First-principles data

According to r2SCAN, Sn2InMg6 (space group Immm, #71) has a compression modulus of 46 GPa. According to r2SCAN, GaTi4SiC2 (space group P-6m2, #187) has a compression modulus of 162 GPa. According to r2SCAN, NbScB3 (space group Cmcm, #63) has a compression modulus of 230 GPa. At the r2SCAN level, Fe2Cr2Y (space group I4/mmm, #139) shows a compression modulus of 72 GPa. At the r2SCAN+U level, VP2O7 (space group C2/c) shows a compression modulus of 33 GPa. According to r2SCAN+rVV10, SeO2 (space group P2_12_12_1, #19) has a compression modulus of 25 GPa. At the r2SCAN level, Al5Ag6 (space group Cm, #8) shows a compression modulus of 102 GPa. At the r2SCAN+U level, CrBiAsO6 (space group C2, #5) shows a compression modulus of 157 GPa.